{"compound": "H/Si(001)-(2×1) with rebonded SB-type steps", "system": "reaction H* + H* → H2(g) (recombinative desorption) at two neighbouring rebonded atoms at a step's foot (Si-H and Ge-H), in-plane supercell area 4.73 nm²", "method": "transition-state theory on HSE06-D3(BJ)//r2SCAN+rVV10", "remark": "r2SCAN+rVV10 missed its lab check on barriers", "log10 of the rate constant of crossing the barrier in s⁻¹ (400 °C)": -0.5, "log10 of the rate constant of crossing the barrier in s⁻¹ (600 °C)": 3.0, "log10 of the rate constant of crossing the barrier in s⁻¹ (800 °C)": 5.1, "log10 of the rate constant of crossing the barrier in s⁻¹ (1000 °C)": 6.6}